First-principles data

crystal; space group; system; method; remark; substitutional energy [eV]
tetragonal GaBP2; P-4m2, #115; Fe at the Ga position, 1 of 8 replaced; rSCAN; doubtful: it includes the strain energy of another functional's geometry; 0.79
monoclinic ordered Ga0.6Al0.4P; Cm, #8; S at the P position (site 4 of 5), 1 of 15 replaced; r2SCAN; doubtful: it includes the strain energy of another functional's geometry; 0.63
tetragonal HfZr2TiO8; P-42m, #111; La at the Zr position, 1 of 4 replaced; PBEsol; doubtful; 2.59
WRuSi; P31m; Ge substituting for Si (3-fold site), 1 in 9; PBE; doubtful: it includes the strain energy of another functional's geometry; 1.15
Ga3AlO6; R3; Ge substituting for Ga (site 1 of 3), 1 in 12; PBEsol; doubtful: it includes the strain energy of another functional's geometry; 2.41
trigonal In2AlSb3; P3m1, #156; Pb at the Al position, 1 of 4 replaced; PBEsol; doubtful: it includes the strain energy of another functional's geometry; 0.81
rhombohedral PtTe; R-3m, #166; Br at the Te position, doped at 1 in 14, biaxially strained by +1% in the (0001) plane; PBEsol; -; 0.46
tetragonal lithium thiogallate (LiGaS2); I-42d, #122; Cl at the S position, 1 of 16 replaced; MACE-MPA-0 (machine-learned potential); -; -0.22
NiZnSb; F-43m; Au substituting for Ni, 1 in 8; TPSS; doubtful: it includes the strain energy of another functional's geometry; 0.60
zinc-blende ZnS; F-43m; O substituting for S, 1 in 16; PBEsol+D3; -; -0.96
monoclinic Cu2InScO4; P2/m, #10; Si at the In position, 1 of 4 replaced; MACE-MPA-0 (machine-learned potential); -; -2.25
rhombohedral Ge2Si5; R3m, #160; B at the Si position (site 3 of 10), 1 of 30 replaced; SevenNet-l3i5 (machine-learned potential); -; 0.47
4H-silicon carbide; -; N at the C position (site 2 of 2), 1 of 16 replaced; MACE-MPA-0 (machine-learned potential); -; -0.93
monoclinic ordered Ge0.3Si0.7; Cm, #8; As at the Si position (site 5 of 7), 1 of 21 replaced; MS2; doubtful: it includes the strain energy of another functional's geometry; 0.71
trigonal In2GaAlP4; P3m1, #156; Si at the Al position, 1 of 4 replaced; r2SCAN; doubtful: it includes the strain energy of another functional's geometry; 2.03
rhombohedral Na2BiSbO6; R3, #146; Cd at the Na position (site 2 of 2), 1 of 8 replaced; PBEsol; doubtful: it includes the strain energy of another functional's geometry; 0.96